[DFT-r2SCAN] a-InGaZnO₄ cooled at a rate of 270 × 10¹² K/s, O atom (bonded to 1 In, 2 Ga and 1 Zn; 3.73 Å from the defect) at interstitial H (charge +1; as a hydroxyl; nearest metals Ga at 2.3 Å, Zn at 2.5 Å, Zn at 2.6 Å, Ga at 2.6 Å and Zn at 2.8 Å) (remark: such values missed their lab check; a learned potential made the glass; includes a lasting rearrangement of the glass): ¹⁷O quadrupolar coupling constant C_Q = 3.65 MHz, asymmetry η_Q of the quadrupole coupling tensor = 0.56
[HSE06 on r2SCAN geometries] amorphous In-Ga-Zn oxide (In:Ga:Zn = 1:2:1), O atom (neighbours Ga at 1.92 Å (which has 4 O), Zn at 1.99 Å (4 O), Ga at 2.06 Å (3 O), In at 2.39 Å (6 O); 3.6 Å from the defect) at an O vacancy (charge 0; the missing O was bonded to 3 Ga; nearest metals Ga at 1.6 Å, Ga at 1.8 Å, Ga at 2.4 Å, Zn at 2.7 Å and Ga at 3.5 Å) (remark: such values missed their lab check; a learned potential made the glass): ¹⁷O quadrupolar coupling constant C_Q = -2.71 MHz, asymmetry η_Q of the quadrupole coupling tensor = 0.18